DFT results

CaCo6As4 (P-6m2) was studied in PBE, where its maximum site-projected spin moment equals 0.120 Bohr magnetons.

Within r2SCAN, Co2InGaO5 (P63/mmc, #194) is found to have a maximum site-projected spin moment of 2.650 Bohr magnetons.

Zr2Fe3Ge (P63/mmc, #194) was studied in PBE, where its maximum site-projected spin moment equals 1.710 Bohr magnetons.

Li5EuIn (Pnma, #62) was studied in PBE+U, where its maximum site-projected spin moment equals 6.790 Bohr magnetons.

Within PBE, CaCoP (I41md, #109) is found to have a maximum site-projected spin moment of 0.410 Bohr magnetons.

Ag2Cr5Ge4O14 (P1) was studied in PBE+U, where its maximum site-projected spin moment equals 3.710 Bohr magnetons.

Experimentally, MnO (R-3m) has an ordered moment of 4.7 μB (NaCl type, rhombohedrally distorted, for Mn). MnO (manganous oxide) (R-3m, #166) was studied in r2SCAN, where its maximum site-projected spin moment equals 4.445 Bohr magnetons.

MgVPCl (P4/mmm) (-2.25% biaxial strain in the (001) plane, other dimensions held) was studied in PBEsol, where its maximum site-projected spin moment equals 2.453 Bohr magnetons.